[r2SCAN+rVV10] a-Al2O3 with OH coverage of 7.2 nm⁻², O atom (bonded to C and Hf, and to Al of the surface; O-C 1.42 Å, O-Hf 2.23 Å, O-surface Al 1.78 Å) of intact adsorbed Hf(OMe)4, at a coverage of 0.90/nm² (remark: one small patch, and a learned potential made the glass; the surface is metastable, as it has a lower form; partly dissociated, with a bond stretched by over 18%; a bond of the surface opens): height relative to the topmost heavy atom of the surface before adsorption = -0.3 Å
[r2SCAN+rVV10] α-cristobalite SiO2(101) surface with 4.9 single silanol groups per nm², N atom (in C16H41HfN4; bonded to 2 C and Hf; N-C 1.46 Å, N-Hf 2.11 Å) of reacted Hf(NEt2)4 (turned into C16H41HfN4 (with H from the slab, on O)), at a coverage of 0.61/nm² (remark: other products may be lower): height relative to the topmost heavy atom of the surface before adsorption = 4.3 Å
[r2SCAN+rVV10] clean C54-TiSi2(001), Ru atom (bonded to 6 C, and to 2 Si and 2 Ti of the surface) of intact adsorbed RuCp2, at a coverage of 0.64/nm² (remark: the thin slab distorts; the surface is metastable, as it has a lower form; partly dissociated, with a bond stretched by over 18%): height relative to the topmost heavy atom of the surface before adsorption = 1.8 Å
[r2SCAN+rVV10] adsorbate-free (111) surface of CoSi2 with Si/Co/Si as its top three atomic layers, F atom (bonded to C; F-C 1.34 Å; one of 2 alike) of intact adsorbed hexafluorobutadiene, at a coverage of 0.91/nm² (remark: at best metastable, as a reacted form is lower): height relative to the topmost heavy atom of the surface before adsorption = 2.8 Å